Computed values

With OFR2, we obtain for a neutral Sr monovacancy (V$_{\mathrm{Sr}}$) in Nb$_4$Sr$_3$O$_{12}$ in Im$\bar{3}$ (38 atoms/cell) a DOS within ~0.4 eV of E$_F$ of 0.153 states/eV per atom. Calculations on neutral S on the Cl site (S$_{\mathrm{Cl}}$) in AlSCl in P2$_1$/m (48-atom supercell, elemental reference states) with r²SCAN+D3(BJ)-ATM yield a formation energy of 2.79 eV.